SnZrTe4 (#10), atomically thin sheet, 1 layer; DFT-LDA; enthalpy of formation: -0.38 eV atom⁻¹
ZnLiKTe2 (110) (#12), 8.3 Å film; N12-SX; electron affinity χ: 1.99 eV